## wurtzite MgTe, (0001) biaxial strain, ε = +2%
DFT-r2SCAN results
energy relative to the unstrained cell: 5.106 meV/atom
mean in-plane stress, positive in tension: 1.279 GPa

## Cl1 Nb1 Sb1 (space group No. 160)
PBE+D3(BJ) results
energy of formation: -0.54 eV/atom